- RhIr2Cu intermetallic in C2/m: r2SCAN meta-GGA permittivity at 633 nm (ε1) -26, permittivity at 633 nm (ε2) 32
- Zr5Hg3 intermetallic in P4/mmm: r2SCAN meta-GGA permittivity at 633 nm (ε1) 1.9, permittivity at 633 nm (ε2) 19
- CsCl-type LaIn in Pm-3m: r2SCAN meta-GGA permittivity at 633 nm (ε1) -1.9, permittivity at 633 nm (ε2) 21
- Fe2ZrGe in Fm-3m: r2SCAN meta-GGA permittivity at 633 nm (ε1) 6.5, permittivity at 633 nm (ε2) 16
- Th3PaSe4 in I4/mmm: r2SCAN+rVV10 permittivity at 633 nm (ε1) -10, permittivity at 633 nm (ε2) 8.0
- AuZn6Ga in P-1: r2SCAN meta-GGA permittivity at 633 nm (ε1) -12, permittivity at 633 nm (ε2) 28
- Sc4RhIr2 intermetallic in R-3m: r2SCAN meta-GGA permittivity at 633 nm (ε1) -4.3, permittivity at 633 nm (ε2) 21
- ScHfZnAl intermetallic in P4mm: r2SCAN meta-GGA permittivity at 633 nm (ε1) 1.1, permittivity at 633 nm (ε2) 26